DFT results

Crystal & Symmetry & System & Theory & Remark & Result \\
\hline
SnC7 & P-43m & on the lattice of GeC7 & PBE+D3(BJ) & - & hole mass (harmonic mean over directions) 0.378 m_e \\
TaIrO4 & P21/c & - & LDA & doubtful: the gap is so narrow that the bands may be inverted & hole mass (harmonic mean over directions) 0.989 m_e \\
MgGaAlSe4 & I-4 & at 1 GPa & GGA-PBEsol & - & hole mass (harmonic mean over directions) 0.910 m_e \\
InAlO3 & R3m & - & LDA & doubtful & hole mass (harmonic mean over directions) 2.405 m_e \\
Mg2Zn2S3Se & P3m1 & - & revPBE+SOC & - & hole mass (harmonic mean over directions) 0.610 m_e \\
BeZn3S4 & P3m1 & - & LDA & - & hole mass (harmonic mean over directions) 0.470 m_e \\
MgSO4 & Cmcm & -1.5% biaxial strain in the (001) plane, other dimensions held & rev-vdW-DF2 & - & hole mass (harmonic mean over directions) 1.935 m_e \\
WMoS4 & Pm & +1% biaxial strain in the (001) plane & PBE+D3(BJ) & - & hole mass (harmonic mean over directions) 0.629 m_e; energy relative to the unstrained cell 2.903 meV/atom; mean in-plane stress, positive in tension 2.816 GPa \\
Cs2SnICl5 & I4mm & +3% biaxial strain in the (100) plane & GGA-PBE & - & hole mass (harmonic mean over directions) 1.374 m_e; energy relative to the unstrained cell 2.332 meV/atom; mean in-plane stress, positive in tension 0.382 GPa \\
ZnSnPbCl6 & P312 & - & GGA-PBE & doubtful & hole mass (harmonic mean over directions) 0.651 m_e \\
Sn2CO6 & C222 & - & GGA-PBE & doubtful & hole mass (harmonic mean over directions) 5.295 m_e \\
Sc2Ge2O5 & P-3m1 & - & r²SCAN & doubtful & hole mass (harmonic mean over directions) 1.862 m_e \\